Computed values

| Formula | Symmetry | Case | Method | Result |
|---|---|---|---|---|
| tetragonal Ge11 Sc16 Te1 | P-4 | dilute Te solute | r2SCAN | dopant solution energy -1.20 eV; dopant solution enthalpy ΔH_sol at the solid solubility limit 0.88 eV; solute misfit volume ΔV 7.3 Å^3 |
| Cu24Al7Sn | Imm2 | dilute Sn solute | r2SCAN | dopant solution energy 0.51 eV; dopant solution enthalpy ΔH_sol at the solid solubility limit 0.51 eV; solute misfit volume ΔV 8.1 Å^3; dopant–vacancy binding energy 0.29 eV |